DFT results

Task: estimate the r2SCAN+rVV10 result for H2 adsorbed on a full inhibitor layer of (diethylamino)trimethylsilane (bound by SiMe3(NEt2) + H* → SiC3H9* + C4H11N; 0.7 per nm²) on methylated amorphous SiO2 (a model of SiOCH), with 2.8 Si-CH3 and 1.4 OH per nm² (1.45 nm² cell) (remark: one patch of a glass that a learned potential made; the slab may have a lower form).
Answer: shortest distance from the molecule's H to the surface's O 2.69 Å and net Bader charge of the adsorbed molecule 0.00 e